Formula; Symmetry; Method; Result
FePt5Cu4; P4/mmm; DFT (r2SCAN); calculated band gap 0.00 eV
BaRhAgSn2 intermetallic; I-4m2; DFT (r2SCAN); resistivity times mean free path along worst axis 17.7 ×10⁻¹⁶ Ω m²
Heusler Fe2SbTi; -; DFT (r2SCAN); "reflectance (450 nm) 53 %; reflectance (550 nm) 48 %; reflectance (633 nm) 49 %; reflectance (650 nm) 50 %"
LaNOSr; R3m; hybrid DFT (HSE06); calculated band gap 2.68 eV